Calculated properties

When BaCuAs(110) surface in I4_1md, tetragonal (9.4 Å thick film) is calculated with HISS (remark: doubtful: it includes the strain energy of another functional's geometry), the surface energy is 0.59 J/m².